Computed values

Compound & Space group & Case & Theory & Remark & Result \\
\hline
Sb1 Sc1 & P6$_3$/mmc & neutral V$_\text{Sb}$ center (site 1 of 2), 32 atoms per supercell & r2SCAN & - & density of states N(E) averaged over approximately E$_F$ ± 0.4 eV 0.347 states/eV per atom \\
Hf1 S8 Ti1 Zr2 & Pm & 2D sheet, 1-layer & LDA & - & electron affinity (EA) 5.79 eV \\
Al3 As2 Ga1 P2 & Amm2 & neutral V$_\text{As}$ center, 32 atoms per supercell & SOGGA & doubtful & total magnetic moment per cell 0.443 Bohr magnetons; maximum site-projected spin moment 0.027 Bohr magnetons \\
TiMoReS6 & - & neutral Mo-on-S antisite (next to 1 Re and 2 Ti) in a sheet, 27-atom cell & TASK & doubtful & vacuum work function 4.65 eV \\